DFT results

amorphous SiO2 with 4.1×10¹⁴ OH/cm², reaction C2H2N3* + H2O → triazole + OH* at a full inhibitor layer of 1,2,4-triazole (bound by triazole + OH* → C2H2N3* + H2O; 3.4 per nm²), 1.45 nm² slab cell, gas phase at 10 Pa; transition-state theory on rev-vdW-DF2//r2SCAN+rVV10 (remark: r2SCAN+rVV10 missed its lab check on layers' densities and losses; one patch of a glass that a learned potential made; the loss may only thin the layer; the slab has a lower form); log10 of the net rate per site in s⁻¹, ignoring competing reactions (150 °C): 4.5; log10 of the net rate per site in s⁻¹, ignoring competing reactions (250 °C): 4.0; log10 of the net rate per site in s⁻¹, ignoring competing reactions (350 °C): 3.5; log10 of the net rate per site in s⁻¹, ignoring competing reactions (450 °C): 3.1